Computed values

single copper adatom on W(110) whose surface layer is a quarter Bi
functional: RPBE
remark: not checked against measurements; the adatom is metastable, as it's lower once it enters or rearranges the surface; probably depends on the cell's size; the added element's arrangement is assumed
adatom–surface atom exchange barrier, E$_{ex}$: 0.795 eV

isolated Co adatom on Co(0001) with 0.25 ML of Ge substituted into the surface layer
functional: r2SCAN+rVV10
remark: not checked against measurements; the added element's arrangement is assumed
adatom–surface atom exchange barrier, E$_{ex}$: 0.828 eV